crystal & case & functional & remark & result \\
\hline
bare m-HfO$_2$(001) surface & C atom (in C3H7O; bonded to 3 H and C; one of 2 alike) of reacted iPrOH (split into C3H7O (on Hf) and H (on O)), surface concentration Γ = 0.95 nm⁻² & PBEsol ΔSCF on r²SCAN+rVV10 geometries & not checked against measurements; the surface is metastable, as it has a lower form; other products may be lower & C 1s core-level shift (CLS) relative to C bonded to 3 H and C in gas-phase iPrOH, averaged over 2 such atoms -0.65 eV \\
hydroxyl-covered (0001) face of alpha-Al$_2$O$_3$ bearing 15.3 bridged OH groups per square nanometre & C atom (in a molecule with no bond to the surface; bonded to 2 C and S) of intact adsorbed PhSH, surface concentration Γ = 0.73 nm⁻² & r²SCAN ΔSCF on r²SCAN+rVV10 geometries & not checked against measurements & core-level C 1s binding-energy shift (relative to C bonded to 2 C and S in gaseous PhSH) -1.10 eV; initial-state part of the C 1s shift (relative to C bonded to 2 C and S in gaseous PhSH) -0.27 eV; final-state (screening) part of the C 1s shift (relative to C bonded to 2 C and S in gaseous PhSH) -0.83 eV \\